Relaxed structures from a DFT study of Ge on As's site in Ga3AlAs4 (P-43m)

They can include metastable forms and reference structures, such as a clean host or a free molecule. Learned potentials proposed many of the starting structures, and made any amorphous part.

A periodic cell (Al6As23Ga18Ge, charge +1, net moment 2 μB), relaxed in DD-RSH-CAM with forces of up to 0.11 eV/Å left:
48
Lattice="-5.6712 -5.6712 5.6712 -5.6712 5.6712 5.6712 -5.6712 0 -11.3425" pbc="T T T"
As -7.093 -1.409 -9.906
Ga -8.517 -0.002 -8.491
As -9.936 -1.438 -7.067
As -7.132 1.41 -7.045
Ga -8.428 -2.873 -5.724
Al -11.347 -0.01 -5.664
Al -5.68 0.01 -5.668
Ga -8.533 2.837 -5.65
As -7.082 -1.426 -4.256
As -9.929 1.4 -4.259
Ge -9.931 -4.204 -4.236
Ga -11.315 2.838 -2.861
Ga -11.414 -2.867 -2.805
Ga -8.509 -0.014 -2.841
Ga -2.839 -0.005 -2.846
Ga -5.664 2.829 -2.832
As -12.71 1.399 -1.459
As -7.071 -4.226 -1.408
As -15.585 -1.403 -1.419
As -9.928 -1.431 -1.426
As -4.248 -1.403 -1.411
As -7.085 1.409 -1.426
As -9.943 4.279 -1.424
Ga -8.508 -2.825 0.004
Al -11.323 0.001 -0.014
Al -5.668 0.009 0
Ga -8.491 2.836 -0.01
As -9.926 -4.253 1.408
As -12.733 -1.422 1.388
As -7.085 -1.4 1.409
As -9.926 1.425 1.405
As -4.251 1.413 1.418
As -7.08 4.264 1.411
Ga -5.672 -2.823 2.819
Ga -8.509 0.009 2.827
Ga -5.679 2.829 2.83
Ga -11.318 2.85 2.836
Ga -14.091 -0.04 2.867
As -7.095 -4.225 4.243
As -9.931 -1.406 4.25
As -7.08 1.413 4.26
Al -5.739 5.63 5.607
Ga -8.523 -2.823 5.669
Al -11.333 -0.001 5.671
Ga -8.502 2.834 5.662
As -7.097 -1.418 7.084
As -9.93 1.426 7.081
Ga -8.506 0.006 8.489

A periodic cell (Al6As23Ga18Ge, net moment 1 μB), relaxed in DD-RSH-CAM with forces of up to 0.12 eV/Å left:
48
Lattice="-5.6712 -5.6712 5.6712 -5.6712 5.6712 5.6712 -5.6712 0 -11.3425" pbc="T T T"
Ga -8.497 0.017 -8.504
As -7.082 1.425 -7.082
Ga -8.511 -2.829 -5.684
Al -5.658 0.01 -5.676
Ga -8.498 2.817 -5.665
As -7.076 -1.397 -4.271
As -9.924 1.411 -4.258
Ge -9.891 -4.201 -4.232
As -12.767 4.239 -4.237
Ga -11.365 -2.836 -2.865
Ga -5.68 -2.823 -2.842
Ga -8.503 -0.007 -2.839
Ga -2.821 -0.006 -2.83
Ga -11.331 2.817 -2.831
Ga -5.655 2.818 -2.837
As -15.578 -1.419 -1.414
As -9.938 -1.406 -1.42
As -4.258 -1.412 -1.413
As -12.755 1.425 -1.424
As -7.08 1.411 -1.413
As -9.929 4.233 -1.396
Ga -8.506 -2.827 -0.019
Al -11.354 0.004 -0.006
Al -5.665 0.006 0.004
Ga -8.507 2.819 0.01
As -9.902 -4.257 1.411
As -12.73 -1.443 1.408
As -7.086 -1.409 1.407
As -9.941 1.411 1.419
As -4.243 1.422 1.405
As -7.079 4.256 1.412
Ga -5.662 -2.816 2.834
Ga -14.202 -0.073 2.799
Ga -8.513 0 2.827
Ga -5.667 2.832 2.83
As -4.248 -1.389 4.241
As -12.783 1.409 4.223
As -7.085 1.417 4.25
As -7.06 -4.241 4.276
As -9.928 -1.411 4.252
Ga -8.502 -2.815 5.673
Al -11.355 0.002 5.654
Al -5.668 0.005 5.664
Ga -8.512 2.826 5.667
Al -5.686 5.612 5.673
As -7.099 -1.382 7.082
As -9.951 1.415 7.078
Ga -8.509 0.018 8.504

A periodic cell (Al6As23Ga18Ge, charge -1), relaxed in DD-RSH-CAM:
48
Lattice="-5.6712 -5.6712 5.6712 -5.6712 5.6712 5.6712 -5.6712 0 -11.3425" pbc="T T T"
Ga -8.492 0.005 -8.512
As -9.908 -1.399 -7.087
As -7.074 1.432 -7.093
Al -11.338 -0.003 -5.674
Al -5.671 0.006 -5.687
Ga -8.499 2.831 -5.675
Ga -8.541 -2.866 -5.636
Ge -9.942 -4.274 -4.274
As -7.076 -1.4 -4.275
As -9.925 1.413 -4.26
As -12.748 -1.402 -4.247
Ga -11.294 -2.859 -2.874
Ga -2.838 0.002 -2.85
Ga -5.688 -2.827 -2.834
Ga -14.171 0.003 -2.827
Ga -8.507 -0.012 -2.837
Ga -11.336 2.834 -2.835
As -9.945 -1.396 -1.402
As -4.257 -1.413 -1.413
As -12.752 1.432 -1.412
As -7.082 1.412 -1.417
As -9.915 4.256 -1.408
Ga -8.501 -2.826 -0.018
Al -17.007 -0.002 -0.001
Al -11.357 0.007 0.006
Al -5.669 0.004 -0.006
Ga -8.518 2.823 0.001
As -9.922 -4.257 1.396
As -12.754 -1.416 1.424
As -7.08 -1.406 1.41
As -9.94 1.412 1.425
As -4.244 1.409 1.394
As -7.083 4.249 1.406
Ga -11.336 -2.839 2.822
Ga -5.667 -2.822 2.847
Ga -14.214 0.032 2.803
Ga -8.508 0 2.835
Ga -5.657 2.824 2.821
As -7.087 -4.268 4.245
As -4.264 4.246 4.247
As -9.929 -1.413 4.259
As -12.751 1.4 4.261
As -7.08 1.413 4.253
Ga -8.486 -2.826 5.667
Al -11.341 0.004 5.677
Ga -8.512 2.825 5.677
As -9.936 1.41 7.096
As -7.086 4.249 7.072

A periodic cell (Al6As23Ga18Ge, charge +3), relaxed in DD-RSH-CAM with forces of up to 0.18 eV/Å left:
48
Lattice="-5.6712 -5.6712 5.6712 -5.6712 5.6712 5.6712 -5.6712 0 -11.3425" pbc="T T T"
As -7.092 -1.399 -9.867
Ga -8.526 0.003 -8.467
As -9.941 -1.479 -7.039
As -7.171 1.399 -6.991
Ga -8.319 -2.877 -5.784
Al -11.339 -0.027 -5.645
Al -5.672 0.022 -5.648
Ga -8.563 2.838 -5.616
As -9.923 1.38 -4.252
Ge -9.959 -4.108 -4.224
As -7.071 -1.444 -4.242
Ga -2.851 -0.019 -2.851
Ga -11.28 2.837 -2.883
Ga -8.505 -0.022 -2.844
Ga -5.652 2.826 -2.818
Ga -11.499 -2.866 -2.73
As -12.665 1.381 -1.498
As -7.046 -4.191 -1.393
As -9.907 -1.452 -1.429
As -15.558 -1.391 -1.415
As -4.241 -1.392 -1.395
As -7.087 1.409 -1.438
As -9.958 4.313 -1.443
Ga -8.501 -2.825 0.027
Al -11.292 0.006 -0.023
Al -5.674 0.015 0.006
Ga -8.46 2.839 -0.004
As -9.919 -4.245 1.414
As -12.712 -1.421 1.357
As -7.08 -1.396 1.416
As -9.917 1.432 1.4
As -4.252 1.405 1.431
As -7.065 4.283 1.414
Ga -5.669 -2.824 2.808
Ga -8.497 0.021 2.828
Ga -5.694 2.818 2.826
Ga -11.276 2.858 2.841
Ga -13.942 -0.125 2.966
As -7.108 -4.193 4.242
As -9.922 -1.4 4.245
As -7.058 1.407 4.28
Al -5.851 5.534 5.496
Ga -8.546 -2.823 5.682
Al -11.302 -0.005 5.679
Ga -8.49 2.833 5.652
As -7.104 -1.431 7.089
As -9.92 1.445 7.082
Ga -8.505 0.019 8.476

A periodic cell (Al6As23Ga18Ge, charge +2, net moment 3 μB), relaxed in DD-RSH-CAM:
48
Lattice="-5.6712 -5.6712 5.6712 -5.6712 5.6712 5.6712 -5.6712 0 -11.3425" pbc="T T T"
As -7.108 -1.429 -9.903
As -7.105 1.393 -7.072
Ga -8.402 -2.751 -5.765
Al -5.657 0.015 -5.669
Ga -8.526 2.836 -5.657
Ge -9.926 -4.263 -4.255
As -9.926 1.404 -4.261
As -7.069 -1.408 -4.237
Ga -11.317 2.836 -2.858
Ga -11.443 -2.751 -2.751
Ga -8.5 0.018 -2.841
Ga -2.85 -0.019 -2.85
Ga -5.655 2.829 -2.823
As -7.061 -4.235 -1.402
As -15.584 -1.418 -1.424
As -9.895 -1.414 -1.414
As -4.256 -1.407 -1.411
As -12.735 1.397 -1.434
As -7.079 1.419 -1.424
As -9.944 4.255 -1.408
Ga -8.497 -2.84 0.014
Al -11.326 0.012 0.001
Al -5.679 -0.001 -0.005
Ga -8.48 2.827 0.005
As -9.922 -4.251 1.412
As -12.732 -1.425 1.385
As -7.081 -1.412 1.41
As -9.913 1.414 1.414
As -4.268 1.415 1.409
As -7.081 4.267 1.41
Ga -5.677 -2.842 2.815
Ga -8.496 -0.004 2.832
Ga -2.848 0.009 2.825
Ga -11.31 2.832 2.832
Ga -5.694 2.825 2.822
Ga -14.072 -0.077 2.917
As -7.106 -4.236 4.239
As -9.926 -1.407 4.251
As -4.286 -1.417 4.252
As -7.082 1.414 4.259
Ga -8.514 2.824 5.65
Al -5.781 5.586 5.578
Ga -8.533 -2.84 5.666
Al -11.326 -0.014 5.676
Al -5.673 0.012 5.672
As -7.101 -1.407 7.06
As -9.933 1.421 7.077
Ga -8.522 0.015 8.501

A periodic cell (Al6As23Ga18Ge, charge +1), relaxed in DD-RSH-CAM with forces of up to 0.13 eV/Å left:
48
Lattice="-5.6712 -5.6712 5.6712 -5.6712 5.6712 5.6712 -5.6712 0 -11.3425" pbc="T T T"
Ga -8.488 0.017 -8.498
As -9.918 -1.384 -7.094
As -7.07 1.428 -7.084
Ga -8.476 -2.804 -5.677
Al -5.647 0.028 -5.67
Ga -8.502 2.795 -5.676
Al -11.346 5.534 -5.646
As -7.061 -1.368 -4.267
As -9.926 1.41 -4.258
Ge -9.905 -4.14 -4.242
As -12.787 4.216 -4.224
Ga -11.377 -2.808 -2.848
Ga -5.672 -2.808 -2.849
Ga -8.502 0.002 -2.835
Ga -2.806 -0.015 -2.812
Ga -11.344 2.795 -2.834
Ga -5.651 2.809 -2.831
As -7.152 -4.241 -1.49
As -15.57 -1.435 -1.424
As -9.936 -1.383 -1.411
As -4.256 -1.409 -1.408
As -12.771 1.426 -1.425
As -7.075 1.413 -1.407
As -9.957 4.228 -1.399
Ga -8.513 -2.814 -0.015
Al -11.361 0.019 -0.012
Al -5.657 0.006 0.013
Ga -8.505 2.817 0.007
As -9.878 -4.251 1.424
As -12.721 -1.458 1.381
As -7.082 -1.406 1.412
As -9.949 1.419 1.416
As -4.231 1.42 1.407
As -7.079 4.258 1.41
Ga -5.655 -2.815 2.839
Ga -14.194 -0.152 2.791
Ga -8.522 0.001 2.816
Ga -5.669 2.818 2.82
As -9.925 -1.411 4.248
As -7.091 1.417 4.241
As -7.017 -4.236 4.321
Al -11.373 -0.008 5.631
Ga -8.501 -2.811 5.68
Al -5.672 0.009 5.662
Ga -8.519 2.809 5.664
As -7.104 -1.365 7.083
As -9.977 1.414 7.064
Ga -8.525 0.021 8.498
